First-principles data

When the reaction Al* + 3 F* + Hacac(g) → Al vacancy + AlF2(acac)(g) + HF(g) at a top Al atom (originally bonded to 6 F) on α-AlF3(01-12) at the hexacoordinated surface site (surface area of 1.92 nm² per cell) is calculated with ωB97M-V//r2SCAN+rVV10 (remark: r2SCAN+rVV10 missed its lab check on which materials etch), the total reaction energy per atom removed is 4.31 eV.

We ran ωB97M-V//r2SCAN+rVV10 on the reaction Hf* + 4 F* + 2 PEt3(g) → Hf vacancy + HfF4(PEt3)2(g) at a top Hf atom (originally bonded to 6 F; already out on the surface, 6.3 Å from its lattice site) on fluorinated m-HfO2(-111) with 18.3 F/nm² (reconstructed surface, 1.31 nm² cell) (remark: not checked against measurements; the surface has many rebuilt forms, and lower ones may exist; the surface is metastable, as it has a lower form) and found that its total reaction energy per atom removed is 0.69 eV.

We ran r2SCAN+rVV10 on the reaction Ga* + 3 F* + 3 H2(g) → Ga vacancy + GaH3(g) + 3 HF(g) at a top Ga atom (originally bonded to 5 F) on GaF3(01-12) at its fivefold site (2.01 nm² cell) (remark: this method missed its lab check on which materials etch) and found that its total reaction energy per atom removed is 6.71 eV.

When the etch reaction ZrF4(s) + iPrOH(g) → ZrF3(OiPr)(g) + HF(g) of periodic bulk crystal of ZrF4 (space group C2/c) is calculated with ωB97M-V//r2SCAN+rVV10 (remark: only r2SCAN+rVV10 has a lab check's verdict), the total reaction energy per atom removed is 2.95 eV.

We ran RPBE//r2SCAN+rVV10 on the reaction Zr* + 4 F* + 2 SiH4(g) → Zr vacancy + ZrH2F2(g) + 2 SiH3F(g) at a top Zr atom (originally bonded to 6 F) on (-111) surface of β-ZrF4 (surface area of 1.80 nm² per cell) (remark: r2SCAN+rVV10 missed its lab check on which materials etch) and found that its total reaction energy per atom removed is 2.92 eV.

We ran RPBE//r2SCAN+rVV10 on the etch reaction SnF4(s) + 4 CH3OH(g) → Sn(OCH3)4(g) + 4 HF(g) of periodic bulk crystal of SnF4 (space group I4/mmm) (remark: only r2SCAN+rVV10 has a lab check's verdict) and found that its total reaction energy per atom removed is 1.76 eV.

We ran ωB97M-V//r2SCAN+rVV10 on the etch reaction LaCl3(s) + HBr(g) → LaCl2Br(g) + HCl(g) of periodic bulk crystal of LaCl3 (space group P63/m) (remark: only r2SCAN+rVV10 has a lab check's verdict) and found that its total reaction energy per atom removed is 3.74 eV.

We ran rev-vdW-DF2//r2SCAN+rVV10 on the etch reaction 1/2 Y2O3(s) + 3 HCl(g) + 2 CH3CN(g) → YCl3(CH3CN)2(g) + 1.5 H2O(g) of bulk Y2O3 (space group Ia-3) (remark: only r2SCAN+rVV10 has a lab check's verdict) and found that its total reaction energy per atom removed is -0.98 eV.